When the hafnium-lanthanum pair (Hf_{Al}–La_{Al}) in sapphire (aluminium oxide) (charge 0, spin 1/2, about C3 symmetry, nucleus: Al with 6 O at 1.82 to 1.99 Å, 2.89 Å from the atom with the most spin, mean of 3 alike) is calculated with DD-PBE0 on HSE06 geometries, the ²⁷Al quadrupolar coupling constant is 4.26 MHz and the net spin within the atom's Voronoi cell is 0.002 electrons.
We ran GGA-PBEsol on migration of Ca atoms through the bulk rhodium lattice (remark: the same calculation in r2SCAN missed its lab check) and found that its E(substitutional Ca) − E(most stable Ca state there) is 0.00 eV and its relative stability of the Ca_Rh–V_Rh pair (energy above the most stable Ca state there) is 1.56 eV.
We ran HSE06 on a Ge vacancy defect near the (001) Ge/GeO2 interface (0.9 Å into the Ge from interface 1, at a site bonded to 2 Ge + 2 O, Fermi level at the VBM of Ge, against Ge) (remark: one site in one model; includes a wider rearrangement of the stack; the carrier is trapped on other atoms nearby; not converged with the cell's size; not checked against measurements) and found that its formation energy, charge state -1 is 2.33 eV.
We ran HSE06 on r2SCAN+rVV10 geometries on 4L GaSe (AbbA/BccB/CbbC/BaaB) (site letters run upward through the stack, cations lowercase and anions uppercase) (remark: not checked against measurements) and found that its calculated energy band gap is 2.13 eV.
We ran r²SCAN on an O atom (of a hydroxyl; neighbours In at 2.17 Å (which has 6 O), In at 2.21 Å (5 O), In at 2.38 Å (6 O); H at 0.971 Å; 0.97 Å from the defect) at interstitial H (charge +1; as a hydroxyl; nearest metals In at 2.7 Å, In at 2.7 Å, In at 2.7 Å, In at 3.2 Å and In at 3.8 Å) in amorphous form of In2O3 (remark: such values missed their lab check; a learned potential made the glass; the structure isn't a minimum in HSE06) and found that its C_Q(¹⁷O) is -6.22 MHz and its EFG asymmetry parameter η is 0.43.
We ran r²SCAN on an O atom (bonded to 2 Ga and 2 Zn; 3.91 Å from the defect) at an O vacancy with one H 2.3 Å away (charge -1; as H on metal; the missing O was bonded to 2 In and 2 Ga; the metals nearest to the vacant site are In at 1.8 Å, Ga at 2.2 Å, In at 2.4 Å, Ga at 2.4 Å and In at 2.8 Å) in amorphous mixed oxide of indium, gallium and zinc in the atomic proportions 3:2:1 (remark: not checked against measurements; a learned potential made the glass; metals trap two of the electrons, and in HSE06 such forms are almost never as stable as charge +1; without the cell's charged background, about 0.2 eV higher per unit of positive charge; with the core hole its sign may differ) and found that its initial-state ΔBE(O 1s) vs. the O mean in the defect-free film is 0.51 eV and its O 1s BE shift (initial state only, same atom, defective minus pristine) is 0.11 eV.
We ran HSE06 (partly with r2SCAN force constants) + T-matrix and Boltzmann transport on interstitial Cr in zinc-blende GaAs in F-43m (charge +1, 5 unpaired electrons, no free-carrier scattering) (remark: the same calculation in r2SCAN missed its lab check on dopants that give free carriers; the defect's scattering is probably a little low; leaves out scattering by the defect's spin or reorientation) and found that its lattice thermal conductivity at 300 K for a defect concentration of 1 × 10¹⁷ cm⁻³ is 46.1 W m⁻¹ K⁻¹, its κL at 300 K with 1 × 10¹⁸ defects/cm³ is 45.8 W m⁻¹ K⁻¹, its 300 K lattice thermal conductivity at a defect density of 1E19 cm-3 is 42.5 W m⁻¹ K⁻¹, its phonon thermal conductivity at 300 K and a defect density of 1 × 10²⁰ cm⁻³ is 28.7 W m⁻¹ K⁻¹ and its phonon thermal conductivity at 300 K and a defect density of 1 × 10²¹ cm⁻³ is 12.5 W m⁻¹ K⁻¹.
We ran r2SCAN+rVV10//rev-vdW-DF2 on the reaction AlH3(N(CH3)3)* → AlH2(N(CH3)3)* + H* on Al-terminated Al3Ti(110) precovered with 15.0 F per nm² (surface cell area 1.4 nm²) (remark: the same calculation in rev-vdW-DF2 missed its lab check on clean surfaces' barriers; the layer has a lower arrangement that the search missed; the barrier may be far too high, as the path may not begin at the reactant's lowest pose; the surface itself rearranges; counts from the reactant's rearranged layer; the top may be too high, as its layer is in a higher form than the reactant's; may include a further rebuilding of the surface; it binds differently on the clean surface) and found that its transition-state energy relative to that on the clean surface, both referenced to the gas phase is 1.85 eV.
When an O atom (bonded to 3 In; 3.89 Å from the defect) at an O vacancy (charge +2; the missing O was bonded to 1 In, 1 Ga and 2 Zn; nearest metals Zn at 2.2 Å, Zn at 2.4 Å, Ga at 2.5 Å, In at 2.6 Å and Ga at 3.5 Å) in amorphous form of InGaZnO4 is calculated with LAK on r2SCAN geometries (remark: such values missed their lab check; a learned potential made the glass), the C_Q(¹⁷O) is 3.95 MHz.
When HBr on the 0.25 ML fcc-O (2×2) precovered Pt(111) surface (associative (non-dissociative) adsorption at 0.94 nm⁻²) is calculated with r2SCAN+rVV10 (remark: at best metastable, as a reacted form is lower in r2SCAN+rVV10), the surface preparation energy (distortion to the adsorption geometry) is 0.06 eV, the adsorbate deformation energy is 0.01 eV, the interaction energy between the distorted adsorbate and distorted surface is -0.66 eV, the change in nonlocal dispersion energy on adsorption is -0.26 eV, the ΔZPVE upon adsorption is 0.04 eV and the highest harmonic wavenumber of the adsorbate is 2353 cm^-1.
When the cadmium-zinc pair (Cd_{Ga}–Zn_{Ga}) in cubic gallium monophosphide (-1 charge state, S = 1/2, symmetry close to Cs) is calculated with PBEsol on HSE06 geometries, the net unpaired spin on all cadmium atoms combined is 0.04 electrons, the net unpaired spin on all gallium atoms combined is 0.10 electrons, the net unpaired spin on all phosphorus atoms combined is 0.84 electrons and the net unpaired spin on all zinc atoms combined is 0.03 electrons.
We ran G0W0@ωB97X-D3(BJ)//ωB97X-D3(BJ) on gaseous Ru(C2H4) (name: (ethylene)ruthenium) (remark: not checked against measurements) and found that its BE of occupied level 13 (levels counted from the highest, degeneracies grouped) is 18.8 eV and its BE of occupied level 14 (levels counted from the highest, degeneracies grouped) is 23.2 eV.
When the aqueous cleavage of the Si-P bond of SiH2(OH)-PH2 (a cluster model of phosphorus-doped silicon) by F⁻ with NH4⁺ (explicit solvation by 3 extra waters, 1 molar etchant in preassociated form, associative channel) is calculated with r2SCAN-D4/SMD//B3LYP-D4 (remark: this method missed its lab check), the Gibbs energy of activation at 25 °C taken as the largest increase from the reactants or any preceding minimum is 43.2 kJ/mol and the log₁₀(k_TST/s⁻¹) per bond (25 °C, [preassociated etchant] = 1 M) is 5.2.
We ran r2SCAN+rVV10 on a bilayer of α-In2Se3-type Al2Te3 (fourfold side down) sliding from AbBcA BcCaB to AbBcA CaAbC stacking (sites lettered from the bottom, anions in capitals) (remark: not checked against measurements) and found that its size of the electrostatic potential jump across an isolated α-In2Se3-type Al2Te3 layer strained to this lattice is 1.431 V.
When interstitial H in amorphous In-Hf-Zn-O with an In:Hf:Zn atomic ratio of 3:1:2 (145-atom model no. 6) is calculated with DD-PBE0 + transition-state theory with r2SCAN prefactors (remark: a learned potential made the glass; the activation energy is too high, to judge by measurements on In-Ga-Zn oxides; corrected for the glass's own relaxation), the base-10 logarithm of the defect diffusivity in cm²/s at 100 °C in the +1 charge state is -23.5, the base-10 logarithm of the defect diffusivity in cm²/s at 200 °C in the +1 charge state is -18.7, the base-10 logarithm of the defect diffusivity in cm²/s at 300 °C in the +1 charge state is -15.6 and the base-10 logarithm of the defect diffusivity in cm²/s at 400 °C in the +1 charge state is -13.4.
We ran optB88-vdW//rev-vdW-DF2 on the reaction AlH(CH3)2* → AlH(CH3)* + CH3* on Al-terminated γ-TiAl(110) precovered with 4.4 N(CH3)2 per nm² (surface cell area 1.37 nm²) (remark: the same calculation in rev-vdW-DF2 missed its lab check on clean surfaces' barriers; the layer rearranges into a higher form than its reference, and a lower one may exist; only an estimate, as no saddle converged; the clean surface's value is doubtful; further bonds break past the saddle) and found that its transition-state energy relative to that on the clean surface, both referenced to the gas phase is 1.06 eV.
When diffusion of the pair of substitutional Cl and a vacancy on Si sites along the (101) twin boundary in C54 TiSi2 (with a the shortest axis and c the longest) is calculated with GGA-PBEsol (remark: not checked against measurements), the E_seg relative to the same defect in bulk TiSi2 (negative = bound) is -1.34 eV.
When a perovskite cell of 8 CaTiO3 units with co-substitution of 4 Ca by Sr and 4 Ti by Hf (stress-free P1 structure, one SQS configuration) is calculated with HSE06 on r2SCAN+rVV10 geometries (remark: not checked against measurements), the calculated energy band gap is 4.26 eV.
We ran r2SCAN+rVV10 on initially bare wurtzite ZnO(10-10) with 1.5 × 10¹⁴ O cm⁻² each replaced by 2 Br (1.34 nm² surface cell) (remark: a rebuilt layer, which a real surface needn't reach; from a provisional projection) and found that its mean ICOHP per Br-Zn bond, added Br with 3 Zn neighbors is -1.28 eV and its mean ICOBI per Br–Zn bond, added Br with 3 Zn neighbours is 0.21.
We ran r2SCAN+rVV10 on a Zr atom (bonded to 3 N and 5 C, and to Si and Ni of the surface) of intact adsorbed ZrCp(NMe2)3 on bare Pnma-NiSi(010) (shortest cell edge along b) (0.44 nm⁻² coverage) (remark: the thin slab distorts; the surface is metastable, as it has a lower form; partly dissociated, with a bond stretched by over 18%) and found that its perpendicular height above the outermost heavy atom of the adsorbate-free substrate is 2.5 Å.
We ran DD-PBE0 on HSE06 geometries on a copper-for-lanthanum substitution in hexagonal lanthanum(III) oxide (charge +1, spin 1/2, about C1 symmetry, nucleus: O with 5 La at 2.68 to 2.81 Å and 2 O at 2.92 to 2.98 Å, with the most spin) (remark: a lower, rearranged state exists) and found that its ¹⁷O hyperfine coupling (Axx + Ayy + Azz)/3 is -38.6 MHz, its anisotropic ¹⁷O hyperfine coupling constant b (A∥ = a + 2b) is -127 MHz, its e²qQ/h for ¹⁷O is -15.9 MHz and its net spin within the atom's Voronoi cell is 0.887 electrons.
When the aluminum-titanium pair (Al_{Si}–Ti_{Si}) in β-trisilicon tetranitride in P6_3/m (charge 0, spin 1/2, about C1 symmetry, nucleus: N with 3 Si at 1.74 to 1.76 Å, 2.86 Å from the atom with the most spin) is calculated with r2SCAN on HSE06 geometries (remark: in a test radical the isotropic part was over 25% off the all-electron value), the isotropic hyperfine parameter A_iso of ¹⁴N is 7.41 MHz and the ¹⁴N dipolar HFCC A_dip (A∥ = A_iso + 2A_dip) is 5.65 MHz.
We ran LAK on r2SCAN geometries on an O atom (bonded to 1 In and 3 Zn; 2.84 Å from the defect) at an O vacancy with one H 2.2 Å away (charge -1; as H on metal; the missing O was bonded to 1 In, 1 Ga and 2 Zn; the metals nearest to the vacant site are Zn at 1.4 Å, Ga at 1.5 Å, Zn at 2.0 Å, In at 2.4 Å and Zn at 3.4 Å) in amorphous mixed oxide of indium, gallium and zinc in the atomic proportions 4:2:3 (remark: such values missed their lab check; a learned potential made the glass; it may ionize in a larger cell; metals trap two of the electrons, and in HSE06 such forms are almost never as stable as charge +1) and found that its C_Q(¹⁷O) is 2.40 MHz.
When Al(CH2CHCH2)Cl* on Al-terminated Ni2Al3(10-11) is calculated with optB88-vdW//rev-vdW-DF2 (remark: the same calculation in rev-vdW-DF2 missed its lab check), the energy of formation from Al(s), CH4(g), HCl(g) and H2(g) is -0.11 eV.